First-principles data

Compound & Symmetry & Case & Method & Remark & Result \\
\hline
second transition state in the aqueous cleavage of the Si-Si bond of SiH2(OH)-Si(SiH3)3 (a cluster model of silicon) by HF2⁻ & - & 3 further explicit waters, etchant at 1 mol/L, associative path; at this point: Si-Si breaks & ωB97M-V/SMD//B3LYP-D4 & - & Wiberg bond index of the Si–Si bond to the leaving group 0.33; intrinsic atomic orbital (IAO) charge on the Si center 1.32 e; IAO charge on the leaving Si -0.46 e \\
Mn_5 on one layer of hexagonal BN (h-BN) & - & lowest-energy isomer identified, without surface reaction & rev-vdW-DF2 & the same calculation in r2SCAN+rVV10 missed its lab check; a cluster changed between flat and heaped in this method; the flat form may be barely stable, or a saddle; its magnetic state differs between methods & per-atom dissociation energy of the supported cluster into isolated adatoms 1.33 eV; energy required to detach a single atom from the cluster onto the bare surface as an isolated adatom 2.85 eV; binding energy per atom relative to free atoms (positive = bound) 1.49 eV; fragmentation energy, N → 3 + 2 atoms, both fragments adsorbed 3.87 eV \\
reaction TaCp(CO)4* → TaCp(CO)3* + CO* on Al-terminated Al3Ta(110) precovered with 17.2 Al per nm² & - & surface cell area 1.86 nm² & harmonic transition-state theory on rev-vdW-DF2 & this method missed its lab check on clean surfaces' barriers; may be too fast, as any rise to the separated fragments isn't counted & log10(kf/s⁻¹) at 200 °C 5.0; log10(kf/s⁻¹) at 300 °C 6.4; log10(kf/s⁻¹) at 400 °C 7.5; log10 of the reaction probability per gas-surface collision at 300 °C -7.4 \\
C dangling-bond center (C occupying an outermost-layer Si site, three back bonds to C) near the interface in model 4 of SiO2 on the (0001) and (000-1) faces of 4H-SiC & - & 0.9 Å into the 4H-SiC from interface 1, the Si face, (0001), of 4H-SiC against SiO2, total charge 0, reaction: C-H + H′2 → C-H′ + HH′ & r2SCAN+rVV10 & one path at one site in one model; the same calculation in HSE06 missed its lab check & forward activation energy 4.16 eV; energy of the transition state relative to the final state 4.16 eV; energy of the final state relative to the initial state 0.00 eV \\
Mn + Sn system (two neutral atoms in free space) & - & most stable electronic state found within the spin-unrestricted approach & scalar-relativistic r2SCAN & spin-contaminated, so the true ground state's may differ & net number of unpaired spins at a separation of 2 Å 3; net number of unpaired spins at a separation of 2.2 Å 3; net number of unpaired spins at a separation of 2.4 Å 3 \\
beta-Ga2O3 & - & hydrogen in an interstitial position paired with beryllium replacing gallium, charge +1, at a 4-fold site of Ga, C1 symmetry, local vibrational mode: the highest of 3, mainly a stretch of O-H & r2SCAN & - & proportion of the vibrational mode's kinetic energy localised on the hydrogen of the defect 0.94; squared amplitude of the normalised mass-weighted eigenvector on one O atom at a distance of 0.97 Å from the defect H 0.06 \\
dissociative electron attachment to gas-phase ZnCl(NiPr2) forming NiPr2⁻ and ZnCl & - & - & r2SCAN-D4//ωB97X-D3(BJ) & not checked against measurements & thermodynamic threshold energy at 0 K 2.19 eV \\
first intermediate in the aqueous cleavage of the Si-H bond of SiH2F-H by water & - & 3 further explicit waters, in pure water, associative path; at this point: adduct & B3LYP-D4/C-PCM & - & Si–H distance to the leaving group 1.474 Å; Si–O distance to the incoming group 2.360 Å; angle of the new bond relative to the bond to the leaving group 78 deg \\
NiSi & Pnma & random distribution of silicon vacancies, concentration 24% on the silicon sublattice, 12.0 per 100 sites overall & PBEsol & the lattice partly rebuilt itself on relaxing; a cell changed shape, which a film might not allow & atomic RMSD from ideal lattice sites 1 Å; largest principal strain against the perfect crystal at equal volume (in any cell, uncertain by up to 2 points) 11.6 % \\
the reaction SiH3F* → SiH2F* + H* on Si-terminated MnP-type RhSi(011) (axes b < a < c) & - & - & harmonic transition-state theory on RPBE//rev-vdW-DF2 & no saddle was found on the path & log10(kf/s⁻¹) at 200 °C 11.7; log10(kf/s⁻¹) at 300 °C 12.3; log10(kf/s⁻¹) at 400 °C 12.7; log10 kb (s⁻¹ per site, unit coverages) at 300 °C 5.4; log10 of the reaction probability per gas-surface collision at 300 °C -3.4 \\
bare copper(111) versus amorphous SiO2, OH coverage 4.1 nm⁻² & - & initial uptake of (cyclopentadienyl)tris(dimethylamido)hafnium after the inhibitor pivalic acid (100 Pa; a full layer wherever it stays), precursor partial pressure 10 Pa & transition-state theory on r2SCAN+rVV10 (no better than guessing on published processes) & this method missed its lab check on sticking probabilities; first steps on ideal surfaces, not a film's selectivity; one patch of a glass that a learned potential made; the slab has a lower form; this approach missed its lab check on selectivity; uptake on Cu(111) is rough; uptake on SiO2 may be too low & log10[uptake rate on Cu(111) / uptake rate on SiO2] at 150 °C 1.5; log10[uptake rate on Cu(111) / uptake rate on SiO2] at 250 °C 1.9 \\
amorphous oxide with a metal composition of In:Ga:Zn = 3:1:2 & - & O atom (bonded to 3 In and 2 Zn at 2.01 to 2.53 Å), quenched structure 6, no defects & HSE06 on r2SCAN geometries & such values missed their lab check; a learned potential made the glass; the sign means little, as η is near 1 & ¹⁷O quadrupolar coupling constant C_Q -2.44 MHz \\